| compound | system | method | average first-shell bond length of Ti [Å] |
|---|---|---|---|
| wurtzite GaN alloyed with Zn and Ti at 8.33% and 8.33% of the cation sites, respectively | (0001) growth plane, -2% biaxial strain, disorder represented by a single quasi-random Ga$_{40}$Zn$_4$Ti$_4$N$_{48}$ supercell | r²SCAN+rVV10 | 1.912 |